Simulation summary

V-phase AlSc2Si2 by r²SCAN -> heat of formation -0.74 eV atom⁻¹
Mo5Ta6Ti [Cmmm] by r2SCAN+rVV10 -> heat of formation -0.15 eV atom⁻¹
GdCdGa [P-62m] by r²SCAN -> heat of formation -0.57 eV atom⁻¹
Bi2SiO5 [Cmc21] by r²SCAN -> heat of formation -1.98 eV atom⁻¹
Mg2GeO4 [Fd-3m] by r2SCAN+rVV10 -> heat of formation -2.62 eV atom⁻¹
Zr4Fe2N [Fd-3m] by r²SCAN -> heat of formation -0.62 eV atom⁻¹
ScAlO3 perovskite [Pnma] by r2SCAN+rVV10 -> heat of formation -3.65 eV atom⁻¹
Hg3GeO4 [P1] by r2SCAN+rVV10 -> heat of formation -0.88 eV atom⁻¹
Ba4Ir2O9 [P-3m1] by r²SCAN -> heat of formation -2.08 eV atom⁻¹
ZnAlON [Pca21] by HSE06+D3 -> heat of formation -1.61 eV atom⁻¹
Cu7Ge [Fm-3m] by r²SCAN -> heat of formation 0.01 eV atom⁻¹
Bi3Mg4Rb [P4/mmm] by r²SCAN -> heat of formation -0.48 eV atom⁻¹
Nb4TaC4 [C2/m] by r²SCAN -> heat of formation -0.68 eV atom⁻¹
zircon-type VTmO4 by r²SCAN -> heat of formation -3.33 eV atom⁻¹
IrCrO4 [I41md] by r²SCAN -> heat of formation -1.57 eV atom⁻¹
Al4GaSb5 [I-4] by r²SCAN -> heat of formation -0.26 eV atom⁻¹
Tm2C2Te [C2/c] by r2SCAN+rVV10 -> heat of formation -0.94 eV atom⁻¹
MgSbF5 [C2/c] by r²SCAN -> heat of formation -2.99 eV atom⁻¹
ZnCd2Hg2Te5 [I-4m2] by r2SCAN+rVV10 -> heat of formation -0.37 eV atom⁻¹
SnMnCdO4 [P4122] by r2SCAN+U -> heat of formation -1.82 eV atom⁻¹
Cu5Sn2 [Cmcm] by GGA-PBEsol -> heat of formation -0.01 eV atom⁻¹
ZnCaSi [P63/mmc] by r²SCAN -> heat of formation -0.51 eV atom⁻¹
Ga3Fe5 [Cmmm] by r²SCAN -> heat of formation -0.09 eV atom⁻¹
VGa3O7 [R3m] by r²SCAN -> heat of formation -2.20 eV atom⁻¹